DFT (PBEsol) run on V₃Sb₄ in C2/m finished: magnetic moment per atom = 0.00 μB per atom
r2SCAN+rVV10 run on PbTiO4 in I41/a finished: magnetic moment per atom = 0.00 μB per atom
r2SCAN meta-GGA run on LiSO₃Cl in C2/m finished: magnetic moment per atom = 0.00 μB per atom
r2SCAN meta-GGA run on SmTiGe in I4/mmm (remark: 4f moments left out) finished: magnetic moment per atom = 0.65 μB per atom
rev-vdW-DF2 run on EuGe2-type CaSi₂ finished: magnetic moment per atom = 0.00 μB per atom
HSE06 hybrid DFT run on BeGeN2 in Pna21 finished: magnetic moment per atom = 0.00 μB per atom
r2SCAN meta-GGA run on MnFe₃Al₄ in I4/mmm finished: magnetic moment per atom = 0.71 μB per atom
r2SCAN meta-GGA run on NaCuTiS₃ in Pnma finished: magnetic moment per atom = 0.00 μB per atom